Computed values

NpTiCl6 (space group C2/m, monoclinic) by r2SCAN+U+rVV10 => conduction-band effective mass along the [101] axis 0.67 m_0, effective mass m_n* for electrons 2° away from [10−1] 5.6 m_0, effective mass of electrons along the crystallographic b axis 6.8 m_0
Na3Li3MnBr8 (space group R-3m, rhombohedral) by r2SCAN+U+rVV10 => electron eff. mass (ab plane) 11 m_0, effective electron mass in the c direction 15 m_0
Na2PdH4 (space group I4/mmm, tetragonal) by r²SCAN => electron eff. mass (ab plane) 0.39 m_0, effective electron mass in the c direction 0.64 m_0
Bi6NpO12 (space group R-3, rhombohedral) by r²SCAN => electron eff. mass (ab plane) 12 m_0, effective electron mass in the c direction 2.7 m_0